Computed values

According to HSE06 ΔSCF, an O atom (bonded to 2 Si at 1.61 to 1.62 Å with an angle of 150°; 2.3 Å from the defect's centre; 6.5 Å into the amorphous SiO2 from the interface) at an O vacancy (charge +1; spin moment 1 μB; 5.9 Å into the amorphous SiO2 from the interface) in a stack of amorphous Al2O3 on amorphous SiO2 (remark: atoms' shifts narrowly missed their lab check; one small model of the interface; the mean of any spin-split line; includes this model's interface dipole) has an O 1s core-level shift with respect to the mean binding energy in the interior of a-Al2O3 without the defect of 1.39 eV.